Computed values

When a surface Hf atom (bonded to 6 O, and to N of the adsorbate; 1.1 Å below the adsorbate-free surface's top heavy atom) beside intact adsorbed aniline on clean (-111)-oriented monoclinic HfO2 surface (coverage 0.76 per nm²) is calculated with r2SCAN ΔSCF on r2SCAN+rVV10 geometries (remark: its lab check passed, but had no case like this; its calibration, in a metal, may not carry over; less sure for a transition metal in a compound), the Hf 4f7/2 core-level binding energy (CLBE, from the surface's pre-adsorption vacuum level, aligned to one measured peak) is 21.73 eV.